formula; symmetry; system; functional; remark; result
orthorhombic SiCN₂; Pmn2₁, No. 31; -; MS0; -; "hole mass (harmonic mean over directions) 0.631 m_e; energy of mixing from CN and SiN in the Pnnm structure 260.2 meV/atom"
monoclinic ordered In₀.₇₅Al₀.₂₅Sb₀.₆₂₅As₀.₃₇₅; Cm, No. 8; -; PET-OMat-S (machine-learned potential); -; bulk modulus 44 GPa
L12 FeNi₃; Pm3̄m, No. 221; +2.4% biaxial strain parallel to (001), zero out-of-plane strain; HSE06; -; calculated band gap 0.00 eV
monoclinic PbCO₂Cl; C2/m, No. 12; (010)-plane biaxial strain: -2%; r2SCAN; -; static dielectric constant 27.4
cubic ordered Hf₀.₅Ti₀.₅Ta₂; F4̄3m, No. 216; -; HSE06; -; volume 19.4 Å³/atom
hexagonal Zn₄NiLa; P6̄m2, No. 187; -; HSE12s; -; calculated band gap 0.00 eV
cubic ZrCdF₆; Fm3̄m, No. 225; -; DD-RSH-CAM; -; calculated band gap 12.68 eV
orthorhombic Zn₃Pd₆Mo₂Cr; Cmmm, No. 65; -; HSE06; not the ground state; "density of states within about 0.4 eV of the Fermi level 0.353 states/eV per atom; spin polarisation near the Fermi level 18.47 %; largest spin moment on one atom 3.839 μB"
tetragonal PbGaHf₄; I422, No. 97; -; TM; -; volume 20.9 Å³/atom
trigonal In₂Mg₂ScBa; P3̄m1, No. 164; -; r2SCAN; -; "density of states within about 0.2 eV of the Fermi level 0.566 states/eV per atom; Drude plasma energy (mean over directions) 3.170 eV; Drude plasma energy (in the basal plane) 3.572 eV; Drude plasma energy (along c) 2.153 eV; resistivity times mean free path, ρλ (mean over directions) 22.16 10⁻¹⁶ Ω m²; resistivity times mean free path, ρλ (in the basal plane) 17.73 10⁻¹⁶ Ω m²"
CaAl2GaSi; I4mm; on the lattice of BaAl2GaSi; r2SCAN+SOC; -; calculated band gap 0.00 eV
cubic Ir₂Si; Fm3̄m, No. 225; -; LDA; without LO-TO splitting; highest zone-center phonon 396 cm-1
hexagonal Ta₄SiC₂As; P6̄m2, No. 187; -; PBEsol; -; "lowest optical phonon at the zone centre (negative if imaginary) 89.06 cm⁻¹; resistivity from phonons at 300 K (in the basal plane) 19.99 μΩ cm; resistivity from phonons at 300 K (along c) 17.73 μΩ cm; electron-phonon coupling constant λ 0.328; electrons' mean free path at 300 K 9.922 nm"
trigonal WTa₃Ti₂C₃; P3m1, No. 156; -; HSE12s+SOC; -; volume 13.1 Å³/atom
rhombohedral WTiTa₂C₃; R3m, No. 160; -; PBEsol; without LO-TO splitting; highest zone-center phonon 699 cm-1
rhombohedral Bi₂Pb₃Se₆; R3̄m, No. 166; -; HSE06; -; calculated band gap 0.88 eV